First-principles data

SCAN+rVV10 predicts that monoclinic BiSbSe3 in P2/m, #10 has a volume of 28.1 Å³ per atom.